First-principles data

According to mBEEF, the (001) surface plane of CaCO3 (calcium carbonate) in P-1, No. 2 (6.2 Å slab) has a conduction band minimum below the vacuum level of 1.2 eV. At the HSE06 level, the (110) surface of Sc3BiTe2 in I4/mmm (11.7 Å film) shows a WF of 3.4 eV. According to r2SCAN+D3(BJ)-ATM, a nitrogen-for-oxygen substitution (site 3 of 3) in Cs3ReO5 in Cmcm, No. 63 (1 out of 20) has a theoretical largest spacing between adjacent energy levels near the Fermi level of 2.445 eV and a theoretical HOMO-LUMO energy gap ΔEHL of 2.445 eV. At the PBEsol level, RuPdSb in F-43m, No. 216 shows an average volume per atom of 18 Å³/atom. At the r²SCAN level, Y4Bi3PS4 in I-42m, No. 121 (remark: doubtful) shows an average DOS within approximately ±0.4 eV of the Fermi level of 0.058 states/eV per atom and an energy relative to the composition-weighted average of YBiS and YPS in their P4/nmm forms of 9.489 meV atom⁻¹. At the PBEsol level, a scandium-for-calcium substitution in Li2CaMgCl6 in R3, No. 146 (1 out of 4) shows a ΔE_sub of 2.1 eV. According to WC, a sulfur-for-oxygen substitution in CaLa2O4 in Fd-3m, No. 227 (1 out of 32) (remark: doubtful: it includes the strain energy of another functional's geometry) has a ΔE_sub of 2.3 eV. According to vdW-DF-cx, Na4UO5(001) surface in I4/m, No. 87 (9.2 Å slab) (remark: doubtful: it includes the strain energy of another functional's geometry) has a surface formation energy of 0.6 J/m2.